Simulation summary

With PBEsol on HSE06 geometries, we obtain for the Ti_Ga-F_O associate in β-Ga2O3 (charge +1, spin 1/2, on the O site with 3 Ga at a mean 1.91 Å and the Ga site with 6 O at a mean 2.00 Å, about C1 symmetry, nucleus: Ga with 6 O at 1.93 to 2.09 Å, 3.03 Å from the atom with the most spin) (remark: the isotropic part lacks core polarization) a gallium-69 contact hyperfine constant of 309 MHz and a dipolar hyperfine coupling T(⁶⁹Ga) (A∥ = A_iso + 2T) of 1.46 MHz.
With HSE06 hybrid DFT, we obtain for the Cd_Ga-Ca_Ga associate in wurtzite GaN [P6_3mc] (charge +1, spin 3/2, about C1 symmetry, nucleus: Ga with 4 N at 1.92 to 1.96 Å, 1.96 Å from the atom with the most spin, the higher in isotropic coupling's size of 2 such) (remark: a state with opposed spins is lower; the ground state is unsure; the isotropic part lacks core polarization) a gallium-69 contact hyperfine constant of -34.2 MHz and a dipolar hyperfine coupling T(⁶⁹Ga) (A∥ = A_iso + 2T) of 0.58 MHz.